Computed values

According to ωB97M-V//ωB97X-D3(BJ), the gas-phase dissociative ionization e⁻ + GeH2(iPr) → GeH(iPr) + H⁺ + 2 e⁻ (remark: not checked against measurements) has a thermochemical threshold at 0 K of 15.79 eV.
At the RPBE//r2SCAN+rVV10 level, the reaction Mo(PhEt)2 → C16H19Mo* + H* (by C-H scission; Mo(PhEt)2 = bis(ethylbenzene)molybdenum) on clean (110) surface of molybdenum (1.12 nm² of surface per supercell) (remark: r2SCAN+rVV10 missed its lab check on barriers; a lower path may exist; crowded by its periodic images; the adsorbed molecule has a nearly broken bond) shows a surface reaction barrier starting from the adsorbed state of 0.13 eV.
At the r2SCAN level, a Ga atom (neighbours O at 1.83, 1.87 and 1.94 Å; H at 1.56 Å; nearest metal Zn at 2.85 Å; 1.56 Å from the defect) at an O vacancy holding two H (charge 0; as two H on metals; the missing O was bonded to 3 Ga; nearest metals Ga at 1.6 Å, Ga at 2.2 Å, Ga at 3.1 Å, Zn at 3.2 Å and Ga at 3.3 Å) in amorphous Ga-Zn-O with Ga:Zn = 2:1 (remark: such values missed their lab check; a learned potential made the glass) shows a ⁷¹Ga C_Q of 26.3 MHz and a η_Q of 0.81.
According to r2SCAN + T-matrix and Boltzmann transport, indium incorporated on the aluminum sublattice (InAl) in α-Al₂O₃ (No. 167) (charge q = 0, n_def = 1×10²⁰ cm⁻³) (remark: this method missed its lab check) has an avg. phonon-defect scattering rate (ΔIFC only, f = 2 THz) of 0.16 ns⁻¹, an avg. phonon-defect scattering rate (ΔIFC only, f = 3 THz) of 0.89 ns⁻¹, an avg. phonon-defect scattering rate (ΔIFC only, f = 4 THz) of 3.2 ns⁻¹, an avg. phonon-defect scattering rate (ΔIFC only, f = 6 THz) of 29 ns⁻¹, an avg. phonon-defect scattering rate (ΔIFC only, f = 8 THz) of 77 ns⁻¹ and an avg. phonon-defect scattering rate (ΔIFC only, f = 12 THz) of 96 ns⁻¹.